Compound	Symmetry	System	Theory	Remark	Result
substitutional aluminum (Al_Ga) near the interface in an amorphous Al<sub>2</sub>O<sub>3</sub>-on-InGaZnO<sub>4</sub> stack, both layers amorphous	-	5-coordinated site (all O) in amorphous InGaZnO<sub>4</sub>, 2.2 Å away from interface 1	HSE	one site in one model; a metastable level; includes a wider rearrangement of the stack; involves a charge at which the stack's own anions bond to each other; this method missed its lab check; includes rebonding	total mass-weighted displacement, +2/+1 12.3 amu^½ Å
a regular Si-O bond near the interface of SiO2 on the polar faces of 4H-SiC	-	1.7 Å into the amorphous SiO2 from interface 1, the Si face, (0001), of 4H-SiC against SiO2, total charge 0, reaction: among the atoms of Si-O + HF, a step that breaks F-H and forms Si-F and O-H	r²SCAN+rVV10	one path at one site in one model; not checked against measurements	energy of the initial state with respect to the neutral site plus free HF 0.10 eV; FS energy referenced to the separated reactants, neutral site and gas-phase HF 1.00 eV
I loss from adsorbed CH<sub>3</sub>CH<sub>2</sub>I to give C<sub>2</sub>H<sub>5</sub>* and I* on Rh(111) after preadsorption of 1.9 C5H5 per nm²	-	1.57 nm² of surface per periodic cell	r²SCAN+rVV10//rev-vdW-DF2	not checked against measurements; the slab's lower magnetic state isn't used	Δ<sub>r</sub>E for separately adsorbed species -1.49 eV
clean Ge(001) 2×1	-	reaction Si3H8(g) → Si3H7* + H* (dissociative adsorption) at the two atoms of one dimer (bare Ge and bare Ge), cell cross-section 2.56 nm² parallel to the surface	r²SCAN+rVV10	-	new Si-Ge bond length in the product 2.39 Å; new H-Ge bond length in the product 1.54 Å
freestanding (001)-oriented ZrO<sub>2</sub> thin film 6 cation layers thick, cut from the ferroelectric orthorhombic Pca2_1 phase	-	polar axis c, with 1 × (O added as a peroxide) on each face per 27 Å² cell, faces named by its polarization as cut	one-shot HSE06 on r²SCAN+rVV10 orbitals and geometries	not checked against measurements; the film left that phase as it relaxed, and what it became depends on the search; rough, as the bare film leaves this phase	oxygen adsorption energy E<sub>ads</sub> per adatom in the peroxo configuration, with respect to the clean film and O<sub>2</sub> (exothermic if negative) 0.283 eV
bare, unpassivated NiSi(010) (space group No. 62, Pnma setting, b shortest)	-	surface Ni atom (bonded to 6 Si, and to Ru of the adsorbate; 1.3 Å below the adsorbate-free surface's top heavy atom) beside intact adsorbed RuCp2, adsorbed at a surface density of 0.89 × 10¹⁴ per cm²	RPBE ΔSCF on r²SCAN+rVV10 geometries	its lab check passed, but had no case like this; the thin slab distorts; the surface is metastable, as it has a lower form; partly dissociated, with a bond stretched by over 18%	Ni 2p3/2 core-level shift with respect to the substrate line -0.35 eV
gaseous SbH2F	-	name: fluorodihydridoantimony	binary-encounter-Bethe (BEB) theory on G0W0 levels//ωB97X-D3(BJ)	this method missed its lab check	peak value of the total electron ionisation cross-section Q<sub>ion</sub> 6.15 Å²
anatase TiO2	I41/amd	vanadium (V, which isn't a vacancy) on Ti's site, net spin 1 μB at charge +2 and 0 μB at charge +1	HSE	the same atoms are lower as another defect; the host also self-traps holes; from an extrapolated curve; such barriers missed their lab check, and real ones can be far lower	classical hole trapping barrier from configuration-coordinate potential energy curves, defect charge +1 before capture 0.07 eV; Marcus barrier for valence-band hole capture by the +1 charge state 0.07 eV
In<sub>2</sub>O<sub>3</sub> in the amorphous state	-	undefected	LAK on r²SCAN geometries	such values missed their lab check; a learned potential made the glass	¹⁷O ⟨abs(C_Q)⟩ (mean over 7 quenched cells) 2.85 MHz; lowest per-sample mean magnitude of the ¹⁷O nuclear quadrupole coupling constant C_Q across 7 quenched samples 2.71 MHz; largest site-averaged ¹⁷O C_Q magnitude among 7 quenched models 3.07 MHz; 1σ variation of the mean ¹⁷O C_Q magnitude across 7 quenched samples 0.12 MHz
theta-Al2O3	C2/m	Mg on Al's site, charge +1, spin 1, on the Al site with 6 O at a mean 1.93 Å, about Cs symmetry, nucleus: Al with 4 O at 1.73 to 1.83 Å, 1.83 Å from the atom with the most spin, mean of 2 alike	HSE	the isotropic part lacks core polarization	aluminum-27 A-tensor principal value closest to zero -9.98 MHz; intermediate-magnitude principal component of A(²⁷Al) -11.6 MHz; ²⁷Al principal hyperfine constant A<sub>ii</sub> (largest in magnitude) -12.1 MHz
amorphous HfO2 on amorphous InGaZn4O7	-	In atom (bonded to 4 O at 2.15 to 2.28 Å; 1.9 Å from the defect's centre; 4.1 Å into the amorphous InGaZn4O7 from the interface) at an O vacancy (charge 0; 5.5 Å into the amorphous InGaZn4O7 from the interface) in a stack	r²SCAN ΔSCF on HSE06 geometries	atoms' shifts narrowly missed their lab check; one small model of the interface	core-level shift (CLS) of In 3d from its mean binding energy inside the pristine (defect-free) amorphous InGaZn<sub>4</sub>O<sub>7</sub> -0.04 eV
second intermediate (IM2) in the aqueous-phase, NH<sub>3</sub>-promoted hydrolysis of the Si-N bond of silicon nitride modeled as the cluster SiH(OH)<sub>2</sub>-NHSiH<sub>3</sub>	-	3 further explicit waters, etchant at 1 mol/L, associative path; at this point: adduct	ωB97M-V/SMD//B3LYP-D4	-	Si(central)–N(leaving) Wiberg index 0.31; net atomic charge of the silicon centre from intrinsic atomic orbitals 1.61 e; q<sub>IAO</sub>(leaving N) -0.94 e